First-principles data

| Formula | Symmetry | Theory | Enthalpy of formation [eV per atom] |
|---|---|---|---|
| Cu2Pd5Hf | No. 139 | r²SCAN | -0.51 |
| Mg2PoSe | I-42d | r²SCAN+rVV10 | -1.07 |
| C14H17FN2O2S | No. 4 | r²SCAN+rVV10 | -0.18 |
| Cr23C6-type Ni23B6 | - | r²SCAN | -0.17 |